Simulation summary

Task: estimate the EAM (force field) result for orthorhombic NiPt2Co (Cmmm, #65) ((010) in-plane biaxial strain of +2%).
Answer: strain energy 4.225 meV atom⁻¹ and ⟨σ_∥⟩ (tension positive) 2.567 GPa

Task: estimate the EAM (force field) result for orthorhombic Ni4PdPtFe2 (Pmmm, #47) ((001) in-plane biaxial strain of +2%, no out-of-plane cell relaxation).
Answer: strain energy 9.479 meV atom⁻¹ and ⟨σ_∥⟩ (tension positive) 6.026 GPa

Task: estimate the rigid-ion Morse (force field) result for rhombohedral Ge3SiO8 (R-3, #148) ((0001) in-plane biaxial strain of -1.2%).
Answer: strain energy 4.101 meV atom⁻¹ and ⟨σ_∥⟩ (tension positive) -6.420 GPa

Task: estimate the MACE-MPA-0 (machine-learned potential) result for vanadium dioxide(B) (C2/m, #12) (under uniaxial strain of -3% in the [100] direction, other dimensions fixed).
Answer: strain energy 7.263 meV atom⁻¹ and uniaxial stress (+ tensile, − compressive) -6.674 GPa

Q: What does PET-OMat-S+D3(BJ) (machine-learned potential) give for monoclinic Zn2SiGeP4 (Pc, #7) ((010) in-plane biaxial strain of +1.2%)?
A: The strain energy is 3.111 meV atom⁻¹ and the ⟨σ_∥⟩ (tension positive) is 2.138 GPa.

Task: estimate the PET-OMAD-S (machine-learned potential) result for rhombohedral GaIn6Sb7 (R3m, #160) ((0001) in-plane biaxial strain of -0.8%).
Answer: strain energy 1.092 meV atom⁻¹ and ⟨σ_∥⟩ (tension positive) -0.646 GPa

Task: estimate the GGA-PBEsol result for anatase HfO2 (I41/amd) (+3.6% shear strain between [110] and [001]).
Answer: strain energy 1.511 meV atom⁻¹ and shear stress component 0.986 GPa

Task: estimate the Stillinger-Weber (force field) result for a 2D sheet of MoSeTe (ΔL/L_0 = +2.4% along the in-plane direction orthogonal to a shortest lattice vector, other dimensions clamped).
Answer: strain energy 5.742 meV atom⁻¹ and σ_2D (uniaxial, tensile positive) 2.208 N/m

Q: What does GGA-PBE give for In3AlAs4 (Cm) (+2% uniaxial strain along [100], other dimensions held)?
A: The strain energy is 3.114 meV atom⁻¹ and the uniaxial stress (+ tensile, − compressive) is 1.974 GPa.

Task: estimate the MEAM (force field) result for orthorhombic Cu5Pt (Cmmm, #65) ([001] axis strained uniaxially by -1%).
Answer: strain energy 0.279 meV atom⁻¹ and uniaxial stress (+ tensile, − compressive) -0.705 GPa

Q: What does MACE-MPA-0 (machine-learned potential) give for a 2D sheet of PTeAsSe2 (uniaxial strain of +1.5% in the sheet plane, transverse to the shortest primitive vector) (remark: doubtful: it relaxed to a cell whose proportions differ from the given one's by over 8%)?
A: The strain energy is 0.119 meV atom⁻¹ and the σ_2D (uniaxial, tensile positive) is 0.034 N/m.

Q: What does PET-MAD-S 1.6 (machine-learned potential) give for rhombohedral SnGeSi12 (R3m, #160) ((0001) in-plane biaxial strain of +0.75%)?
A: The strain energy is 1.409 meV atom⁻¹ and the ⟨σ_∥⟩ (tension positive) is 1.367 GPa.

Task: estimate the PET-OMAD-S (machine-learned potential) result for hexagonal Ge3Si (P-6m2, #187) ([0001] axis strained uniaxially by +1%).
Answer: strain energy 0.957 meV atom⁻¹ and uniaxial stress (+ tensile, − compressive) 1.340 GPa

Q: What does GGA-PBE give for Ta2Nb2AsP3 (C2) (-2% uniaxial strain along [100])?
A: The strain energy is 7.923 meV atom⁻¹ and the uniaxial stress (+ tensile, − compressive) is -7.717 GPa.

Q: What does PET-MAD-S 1.6 (machine-learned potential) give for Ir3Te5Se (Cm) (-1.6% biaxial strain in the (010) plane)?
A: The strain energy is 6.911 meV atom⁻¹ and the ⟨σ_∥⟩ (tension positive) is -2.989 GPa.

Task: estimate the PET-OMat-S (machine-learned potential) result for collapsed tetragonal Ca122 ((110) in-plane biaxial strain of -2.4%, no out-of-plane cell relaxation).
Answer: strain energy 12.61 meV atom⁻¹ and ⟨σ_∥⟩ (tension positive) -5.479 GPa

Q: What does PET-MAD-S 1.6 (machine-learned potential) give for CsLaNb2O7 (P4/mmm) (-2% uniaxial strain along [100])?
A: The strain energy is 4.451 meV atom⁻¹ and the uniaxial stress (+ tensile, − compressive) is -4.200 GPa.

Q: What does PET-OMAD-S (machine-learned potential) give for kesterite CZTSe (I-4, #82) ([110] axis strained uniaxially by -1%)?
A: The strain energy is 0.502 meV atom⁻¹ and the uniaxial stress (+ tensile, − compressive) is -0.693 GPa.

Task: estimate the GGA-PBEsol result for cubic Rb3CsH4 (Pm-3m, #221) ([110] axis strained uniaxially by -0.75%).
Answer: strain energy 0.115 meV atom⁻¹ and uniaxial stress (+ tensile, − compressive) -0.142 GPa

Task: estimate the PET-OMAD-S (machine-learned potential) result for orthorhombic Sn2Cu3Ag3 (Pmm2, #25) ((001) in-plane biaxial strain of +1%).
Answer: strain energy 0.632 meV atom⁻¹ and ⟨σ_∥⟩ (tension positive) 0.793 GPa

Task: estimate the SevenNet-0 (machine-learned potential) result for ZrSnGe4Si2O16 (Cm) (-2.4% uniaxial strain along [001]).
Answer: strain energy 4.934 meV atom⁻¹ and uniaxial stress (+ tensile, − compressive) -6.499 GPa

Q: What does PET-MAD-S 1.6+D3(BJ) (machine-learned potential) give for a 2D sheet of Sn2TiS3Se3 (uniaxially strained by -1% along a shortest lattice vector)?
A: The strain energy is 0.672 meV atom⁻¹ and the σ_2D (uniaxial, tensile positive) is -0.592 N/m.

Task: estimate the GGA-PBE result for tetragonal NbTaRb2O6 (P4/mmm, #123) (strained +1.8% in shear between [110] and [001]).
Answer: strain energy 1.435 meV atom⁻¹ and shear stress component 1.893 GPa

Q: What does MACE-MPA-0 (machine-learned potential) give for rhombohedral Co7Mo3Ti3 (R3m, #160) ((11-20) in-plane biaxial strain of +1.5%)?
A: The strain energy is 4.830 meV atom⁻¹ and the ⟨σ_∥⟩ (tension positive) is 3.914 GPa.

Task: estimate the RPBE result for a sheet of HfSeTe (+4.8% biaxial strain in its plane).
Answer: strain energy 43.23 meV atom⁻¹ and mean in-plane 2D stress (positive = tensile) 2.910 N/m

Task: estimate the PBE+D3(BJ) result for monoclinic PtSnS4 (P2/m, #10) ((001) in-plane biaxial strain of -2.25%).
Answer: strain energy 7.348 meV atom⁻¹ and ⟨σ_∥⟩ (tension positive) -2.606 GPa

Task: estimate the EAM (force field) result for orthorhombic Ni2PtFe (Pmma, #51) ((100) in-plane biaxial strain of -1.5%).
Answer: strain energy 4.533 meV atom⁻¹ and ⟨σ_∥⟩ (tension positive) -4.224 GPa

Q: What does PET-OMat-S (machine-learned potential) give for hexagonal TlScS2 (P63/mmc, #194) ((10-10) in-plane biaxial strain of +1.2%)?
A: The strain energy is 2.168 meV atom⁻¹ and the ⟨σ_∥⟩ (tension positive) is 1.201 GPa.

Task: estimate the GGA-PBEsol result for Ga2Al2SbAs3 (R3m) (+4.5% biaxial strain in the (11-20) plane, other dimensions held).
Answer: strain energy 42.88 meV atom⁻¹ and ⟨σ_∥⟩ (tension positive) 5.753 GPa

Q: What does SevenNet-l3i5 (machine-learned potential) give for L12 FeNi3 ((001) in-plane biaxial strain of +3%, no out-of-plane cell relaxation)?
A: The strain energy is 25.17 meV atom⁻¹ and the ⟨σ_∥⟩ (tension positive) is 11.48 GPa.

Task: estimate the GGA-PBE result for monoclinic SnGeSi6 (Cm, #8) ((010) in-plane biaxial strain of +1.6%, no out-of-plane cell relaxation).
Answer: strain energy 6.449 meV atom⁻¹ and ⟨σ_∥⟩ (tension positive) 2.822 GPa

Q: What does PET-OMat-S (machine-learned potential) give for orthorhombic VTiO4 (Pnc2, #30) ([001] axis strained uniaxially by -3%)?
A: The strain energy is 6.123 meV atom⁻¹ and the uniaxial stress (+ tensile, − compressive) is -6.409 GPa.